Calculated properties

Ca2NI [R-3m], (11-20) surface, 7.5 Å film
functional: PBEsol
E<sub>surf</sub>: 0.61 J/m²